Simulation summary

r²SCAN+rVV10 gives Fm-3m LaH2(111) on Fm-3m BaSe(100) a shortest distance across the interface of 2.63 Å and a dipole potential step across the interface of 0.63 eV.

r²SCAN+rVV10 with HSE06 band edges predicts that Fddd Ag2SeO4(001) on R-3m RbHoO2(0001) (remark: 4f levels left out) has a valence band offset E_v(Ag2SeO4) − E_v(RbHoO2) of -0.99 eV and a conduction band offset E_c(Ag2SeO4) − E_c(RbHoO2) of -4.02 eV.

r²SCAN predicts that H-terminated diamond(111) covered by Pt has a specific interface energy γ_i of 0.71 J/m2.

r²SCAN+rVV10 with HSE06 band edges gives the orthorhombic Ca3Ti2O7(100)/cubic HoN(100) heterojunction (remark: 4f levels left out) a valence band offset E_v(Ca3Ti2O7) − E_v(HoN) of -2.52 eV and a conduction band offset E_c(Ca3Ti2O7) − E_c(HoN) of 0.69 eV.

dielectric-dependent PBE0 predicts that Si0.9Zn0.1O1.9 on 4H-SiC (remark: a learned potential made the glass) has a calculated band gap of the dielectric of 8.901 eV.

r²SCAN gives C in place of As at the interface of ErAs(001) on GaAs(001), ending in As (1.56×10¹⁴ per cm²) (remark: the Fermi level reaches a band edge; an idealized interface; this method failed its lab check on Si and Ge) a Schottky barrier height for electrons, φ_Bn of 0.97 eV and a valence-band Schottky barrier of -0.01 eV.

r²SCAN with HSE06 band edges predicts that the largely disordered ScZn/HfSiO4 interface, with 4.5 O/nm² at the interface (remark: a learned potential made the glass; doubtful) has a hole injection barrier of 4.808 eV.

r²SCAN+rVV10 gives Fm-3m Co2FeSi(110) on F-43m AlSb(110) (remark: this method failed a lab check: work of separation) a work of separation of 1.73 J/m2.